Computed values

orthorhombic lead(II,IV) oxide [Pbam], +1% equibiaxial strain in (001)
functional: r2SCAN+rVV10
hole effective mass (harmonic mean over directions): 0.482 m_e
total energy per atom referenced to zero strain: 1.003 meV/atom
average of the two in-plane principal stresses (tension taken as positive): 0.918 GPa

tetragonal Sn4CdS4Te [I4/m]
functional: SevenNet-l3i5 (machine-learned potential)
mean atomic volume: 26 Å3/atom